Calculated properties

Within r2SCAN + SOC, electrons in NaCl-type TmP (remark: The undoped crystal's own electrons and holes change the coefficient by 10 μV/K or more up to 10²⁰ per cm³ at 300 K, up to 10²¹ at 600 K and up to 10²¹ at 900 K, and the second set's often at heavier doping and lower temperature too. Those values hang on the overlap, and on giving electrons and holes the same relaxation time. r2SCAN can close a real gap. In the DFT code and without spin-orbit coupling, HSE06 gives these bands no gap) is found to have a highest power factor over relaxation time (300 K) of 1.9 ×10¹⁰ W/(m K² s), a highest power factor over relaxation time (600 K) of 7.3 ×10¹⁰ W/(m K² s) and a highest power factor over relaxation time (900 K) of 15 ×10¹⁰ W/(m K² s).
Electrons in Na4TeO5 [P-1] was studied in r2SCAN + SOC, where its highest power factor over relaxation time (300 K) equals 2.8 ×10¹⁰ W/(m K² s), its highest power factor over relaxation time (600 K) equals 7.6 ×10¹⁰ W/(m K² s) and its highest power factor over relaxation time (900 K) equals 13 ×10¹⁰ W/(m K² s).